DFT results

We ran r2SCAN+U on Cs2NpBr4F2 (C2/m) and found that its absolute value of the nuclear quadrupole coupling constant of bromine is 87.4 MHz, its highest Br NQR frequency is 45.8 MHz, its main component Vzz of the EFG tensor at F is 3.62 ×10²¹ V/m² and its F quadrupolar asymmetry parameter ηQ is 0.27.
We ran r²SCAN on tetragonal ordered Cd0.5Zn0.5S (No. 122) and found that its in-plane (ab) hole effective mass is 0.84 m_0 and its m*h,∥c is 0.84 m_0.
We ran r2SCAN+U+rVV10 on monoclinic Cl12Cu5Ir (No. 12) and found that its worst-axis ρ0λ is 925 ×10⁻¹⁶ Ω m² and its spin polarisation of the current is -100 %.
When tetragonal NpO6ScZr (No. 102) is calculated with r²SCAN, the electron DOS mass mde is 3.3 m_0, the 300 K effective density of conduction-band states NC is 1.5e+20 cm⁻³, the ΔE to next CB (same spin) is 0.13 eV, the energy offset to the CBM of the other spin channel is 0.62 eV, the hole mass is 14 m_0 and the valence band DOS mass is 18 m_0.
When orthorhombic AgNpS4Zr (No. 74) is calculated with r²SCAN, the atomic volume is 24.3 A^3/atom.
When orthorhombic Ga4NdNi (No. 63) is calculated with r²SCAN, the E_form is -0.57 eV/atom.
When rhombohedral In2ScY4 (No. 166) is calculated with r²SCAN, the worst-axis ρ0λ is 30.5 ×10⁻¹⁶ Ω m² and the spin polarisation of the current is 48 %.
When rhombohedral CrS3Ti (No. 148) is calculated with r²SCAN, the density of states at the Fermi level is 0.23 per eV per atom.